First-principles data

otherwise clean Si(001)-2×1, reaction Ga(C2H5)2* → GaC2H5* + H* + C2H4(g) (β-hydride elimination; the group's β H atom goes to a surface Si atom that is three or more bonds from its site) at the two atoms of one dimer (Si-Ga(C2H5)2 and Si-H), 2.36 nm² cell | HSE06-D3(BJ)//r2SCAN+rVV10 (remark: not checked against measurements; the initial surface has a lower form; the surface rearranged as it relaxed) | reaction energy with products at infinite separation 0.14 eV | energy change of reaction up to the adsorbed products -0.32 eV
reaction MoO2Br2* + SiCl3* → MoO2Br* + SiBrCl3* on Si-terminated hexagonal MoSi2(10-11) | RPBE//rev-vdW-DF2 (remark: this method puts whole depositions too far uphill) | ΔE_rxn (species adsorbed separately) -0.04 eV
hydroxylated monoclinic-phase ZrO2 (-111), bridging OH site density 4.5 per nm², reaction O-Zr(C5H5)(NMe2)2* + O3 → O-Zr(NMe2)2(C5H5O3)* (oxidant's insertion; following O-H* + ZrCp(NMe2)3 → O-Zr(C5H5)(NMe2)2* + HNMe2; the grafted Zr is bonded to two O of the surface), 1.33 nm² cell | RPBE//r2SCAN+rVV10 (remark: not checked against measurements) | E(product) − E(separated reactants) -0.37 eV
methylated amorphous SiO2 (a model of SiOCH), with 2.8 Si-CH3 and 1.4 OH per nm², carrying the product of O-H* + Ru(C6H6)(chd) → O-Ru(C6H6)(chd·H)*, reaction Ru(C6H6)(chd·H)* + H2 → RuH(C6H6)* + chd·H2, 1.45 nm² cell | optB88-vdW//r2SCAN+rVV10 (remark: not checked against measurements; one patch of a glass that a learned potential made; the slab may have a lower form) | energy of the adsorbed products relative to the separated reactants -0.48 eV | reaction energy between isolated reactants and isolated products 1.00 eV | ΔEr for non-interacting reactants going to non-interacting products, with the surface annealed 0.77 eV | by-product desorption energy 1.48 eV
CH3C(C)(CH3)NH2(a) → CH3C(C)CH3(a) + NH2(a) on the ruthenium (0001) surface | optB88-vdW//rev-vdW-DF2 (remark: not checked against measurements) | ΔE_rxn (species adsorbed separately) -0.38 eV
amorphous Si3N4 with 4.3 F and 4.3 NH per nm², reaction N-H* + SiMe3(NMe2) → N-SiMe3* + HNMe2 (SiMe3(NMe2) = (dimethylamino)trimethylsilane), 1.16 nm² cell | optB88-vdW//r2SCAN+rVV10 (remark: not checked against measurements; its edge-sharing tetrahedra may be unusually reactive; one patch of a glass that a learned potential made; the slab has a lower form) | energy of the adsorbed products relative to the separated reactants -1.12 eV | reaction energy between isolated reactants and isolated products -0.57 eV | by-product desorption energy 0.55 eV
MoO(C6H6)(ads) → Mo(C6H6)(ads) + O(ads) on the Mo(321) surface | RPBE//rev-vdW-DF2 (remark: this method puts whole depositions too far uphill) | ΔE_rxn (species adsorbed separately) 0.27 eV
surface reaction CH3N(CH3)CH2C(CH3)O* → CH3N(CH3)CH2C(CH2)O* + H* on the Ni-terminated δ-Ni2Si(100) surface (axes b < a < c) | optB88-vdW//rev-vdW-DF2 (remark: not checked against measurements) | ΔE_rxn (species adsorbed separately) -0.07 eV
Mo(NH2)F6* → Mo(NH)F6* + H* on the Mo/N-terminated β-Mo2N(001) surface | rev-vdW-DF2 (remark: this method puts whole depositions too far uphill) | ΔE_rxn (species adsorbed separately) 0.32 eV
CH3OH(ads) → CH3O(ads) + H(ads) on the Rh(211) surface | r2SCAN+rVV10//rev-vdW-DF2 (remark: not checked against measurements; the slab's lower magnetic state isn't used) | ΔE_rxn (species adsorbed separately) -0.60 eV
reaction Si(CH3)2(N(C(CH3)(NCH3))(CH3))* → Me-amd* + Si(CH3)2* on Cu(111), Me-amd: N,N'-dimethylacetamidinate | rev-vdW-DF2 (remark: not checked against measurements) | ΔE_rxn (species adsorbed separately) 0.56 eV
TiN (100), bare, reaction Mo(NMe2)4 → Mo(NMe2)3* + NMe2* (Mo(NMe2)4 = tetrakis(dimethylamido)molybdenum), 1.16 nm² cell | optB88-vdW//r2SCAN+rVV10 (remark: not checked against measurements) | energy of the adsorbed products relative to the separated reactants -2.95 eV
bare (110) face of tungsten, reaction AlCl3 → AlCl2* + Cl* at a full inhibitor layer of butanethiol (bound by BuSH → C4H9* + S* + ½ H2; 2.7 per nm²), less one molecule per cell,, 1.48 nm² cell | r2SCAN+rVV10 (remark: not checked against measurements; other bonds change too) | energy of the adsorbed products relative to the separated reactants -2.93 eV
reaction hfac* + O* → CF3C(O)CC(CF3)O* + OH* on Ir(211), hfac: hexafluoroacetylacetonate | r2SCAN+rVV10//rev-vdW-DF2 (remark: not checked against measurements) | ΔE_rxn (species adsorbed separately) 0.01 eV
Al(N(CH3)2)(acac)* decomposition to Al(N(CH3)2)* + acac* over NiAl(110) (Al/Ni-terminated), acac: acetylacetonate | RPBE//rev-vdW-DF2 (remark: this method puts whole depositions too far uphill) | ΔE_rxn (species adsorbed separately) 1.20 eV
OH-terminated amorphous Al2O3 (7.2 OH nm⁻²), reaction HfCp2Cl2 → Hf(C5H5)2Cl* + Cl* (HfCp2Cl2 = dichlorobis(cyclopentadienyl)hafnium), 1.11 nm² cell | ωB97M-V//r2SCAN+rVV10 (remark: not checked against measurements; one patch of a glass that a learned potential made; the product isn't quite the equation's; the slab has a lower form) | energy of the adsorbed products relative to the separated reactants -1.56 eV
hydrogen-covered Si(001)-(2×1) surface, apart from the reaction site, with one tin atom in the nearest equivalent top-layer site that has no bond to the reaction site, reaction Cl* + H* → HCl(g) (recombinative desorption) at the two atoms of one dimer (Si-Cl and Si-H), 2.36 nm² cell | r2SCAN+rVV10 (remark: not checked against measurements) | reaction energy with products at infinite separation 3.07 eV
a-HfO2 (6.7 OH/nm²) bearing O-MoO2Cl* from O-H* + MoO2Cl2 → O-MoO2Cl* + HCl, reaction MoO2Cl* + H2 → MoHO2* + HCl, 1.19 nm² cell | ωB97M-V//r2SCAN+rVV10 (remark: not checked against measurements; one patch of a glass that a learned potential made; the gaseous product is hardly bound there) | energy of the adsorbed products relative to the separated reactants 1.29 eV
amorphous Si2N2O, reaction Si-O + HBr → Si-Br + H-O of one molecule with one Si-O bond, at one 1.63 Å bond picked for a low transition state and for a low product, with the attacked Si bonded to 3 O and 1 N, and the leaving O to 2 Si at an angle of 120° to the bond | rev-vdW-DF2 on r2SCAN+rVV10 geometries (remark: the same calculation in r2SCAN+rVV10 missed its lab check on reaction energies; a learned potential made the glass; the attacked bond doesn't fully break) | ΔE_rxn (vs. free molecule + empty glass, negative = favourable) -0.09 eV
Si2H6* + F* -> SiH3SiH2* + HF* step on the Si-terminated tetragonal WSi2(112) slab | r2SCAN+rVV10//rev-vdW-DF2 (remark: not checked against measurements) | ΔE_rxn (species adsorbed separately) 0.87 eV
reaction Ta((CH3)3CNH)N* → TaN* + (CH3)3CNH* on N-terminated ε-TaN(10-11) | optB88-vdW//rev-vdW-DF2 (remark: this method puts whole depositions too far uphill) | ΔE_rxn (species adsorbed separately) -0.15 eV
SiBr3I* → SiBr3* + I* on Si-terminated TiSi(210) (b < c < a) | RPBE//rev-vdW-DF2 (remark: not checked against measurements) | ΔE_rxn (species adsorbed separately) -1.36 eV
CH2CH(ads) → CH2C(ads) + H(ads) on CoSi2(110) with mixed Co/Si termination | rev-vdW-DF2 (remark: not checked against measurements) | ΔE_rxn (species adsorbed separately) 0.72 eV
reaction Al(iPr-amd)(C2H5)2* → Al(iPr-amd)(C2H5)* + C2H5* on Al/Co-terminated CoAl(110), iPr-amd: N,N'-diisopropylacetamidinate | RPBE//rev-vdW-DF2 (remark: this method puts whole depositions too far uphill) | ΔE_rxn (species adsorbed separately) -1.25 eV
bare NiSi(010) surface, indexed in Pnma with b as the shortest axis, reaction aniline → NHPh* + H* (by N-H scission), 1.13 nm² cell | optB88-vdW//r2SCAN+rVV10 (remark: not checked against measurements; the slab has a lower form) | energy of the adsorbed products relative to the separated reactants -1.01 eV
the reaction CHCHCHC* → CHCHCC* + H* on Al-terminated Al3Ti(110) | rev-vdW-DF2 (remark: not checked against measurements) | ΔE_rxn (species adsorbed separately) 0.63 eV
elementary step CH3NH* → CH2NH* + H* over the silicon-terminated (021) facet of C49-phase TiSi2 (axis convention a < c < b) | optB88-vdW//rev-vdW-DF2 (remark: not checked against measurements; the surface itself rearranges) | ΔE_rxn (species adsorbed separately) 0.57 eV